DFT results

Calculations on B₃BaC₂N in C2 with DFT-r2SCAN yield an energy of formation of -0.65 eV per atom. Calculations on AgBi₂Te₄ in P-3m1 with r²SCAN+rVV10 yield an energy of formation of -0.06 eV per atom. With r²SCAN+U, we obtain for O₈SiTi₃ in P-42₁m an energy of formation of -3.18 eV per atom. Calculations on PtS₆SbV in P-1 with r²SCAN+rVV10 yield an energy of formation of -0.57 eV per atom.